{"formula": "Ta2Se (100)", "sg": "P4/nmm", "case": "film 8.4 angstroms in thickness", "xc": "PBE", "E_vac − E_F [eV]": 4.1}
{"formula": "CdTeMoO6", "sg": "P-42_1m", "case": "2D sheet, 1-layer", "xc": "optB88-vdW", "electron effective mass [m₀]": 1.09}